| compound | space group | system | method | remark | result |
|---|---|---|---|---|---|
| TaCoAl5 | P4/mmm | Ir(Co) defect, 1 in every 4 substituted | vdW-DF-cx | - | electronic density of states near the Fermi level (within about 0.4 eV) 0.476 states/eV per atom |
| AlSiP3 | Pnma | - | DFT-LDA | - | calculated E_LUMO − E_HOMO 0.176 eV |
| Rh5Zn | - | (101)-oriented slab, parent-cubic {331} orientation, thickness of about 10 Å, with replacement of the outermost rhodium by platinum | GGA-PBEsol | - | electronic density of states near the Fermi level (within about 0.2 eV) 1.249 states/eV per atom |
| YURh4B4C2 | Cmmm | - | AM05 | - | net magnetization 0.12 μB/atom |
| ordered Hf0.75Zr0.25S2 | R-3m | isolated sheet, 1L nanosheet | PET-OMAD-S+D3(BJ) (machine-learned potential) | - | E_f -1.56 eV/atom |
| CsRb2K2LiBi2 | R-3m | - | GGA-PBEsol | - | Voigt–Reuss–Hill shear modulus 5.38 GPa; Young's modulus (Voigt–Reuss–Hill average) 13.99 GPa; elastic modulus C11 25.58 GPa; elastic modulus C12 8.19 GPa; elastic modulus C13 3.05 GPa; elastic modulus C33 25.85 GPa |
| Pt3CuAl6 | P3m1 | (11-20) surface, 4.2 Å film | r²SCAN | doubtful | electronic density of states near the Fermi level (within about 0.2 eV) 0.389 states/eV per atom |
| HfZr2S3Se3 | R3 | - | rev-vdW-DF2 | - | harmonic mean of the directional hole effective masses 0.294 m_e |